Simulation summary

When Cr on Zr's site in monoclinic ZrO2 [P21/c] (charge 0, spin 1, about C1 symmetry) is calculated with HSE06, the net spin magnetization summed over all Cr sites is 2.06 electrons, the net spin magnetization summed over all O sites is -0.09 electrons and the net spin magnetization summed over all Zr sites is 0.03 electrons.
We ran r2SCAN on HSE06 geometries on chromium at the hafnium position in ordered Hf$_{0.5}$Zr$_{0.5}$O$_{2}$ [Pc, no. 7] (polar orthorhombic phase, Hf and Zr on alternating (001) planes, -2 charge state, spin S = 2, ≈C1 symmetry) and found that its net spin magnetization summed over all Cr sites is 3.68 electrons, its net spin magnetization summed over all Hf sites is 0.03 electrons, its net spin magnetization summed over all O sites is 0.23 electrons and its net spin magnetization summed over all Zr sites is 0.06 electrons.
When substitutional chromium in Ge (approximately trigonal (C_3v) centre, charge q = -1, spin state S = 3/2, lattice constants from experiment) is calculated with r2SCAN on HSE06 geometries (remark: may be spin-contaminated; sensitive to the k-mesh), the net spin magnetization summed over all Cr sites is 3.50 electrons and the net spin magnetization summed over all Ge sites is -0.50 electrons.
When Cr on Ge's site in rutile GeO2 [P42/mnm] (charge -1, spin 3/2, about D2h symmetry) is calculated with DD-PBE0 on HSE06 geometries, the net spin magnetization summed over all Cr sites is 2.81 electrons, the net spin magnetization summed over all Ge sites is 0.03 electrons and the net spin magnetization summed over all O sites is 0.16 electrons.
When chromium at the lanthanum position in hexagonal La$_{2}$O$_{3}$ (defect charge +1, total spin 1, approximate point group C3v) is calculated with HSE06, the net spin magnetization summed over all Cr sites is 1.90 electrons, the net spin magnetization summed over all La sites is 0.01 electrons and the net spin magnetization summed over all O sites is 0.09 electrons.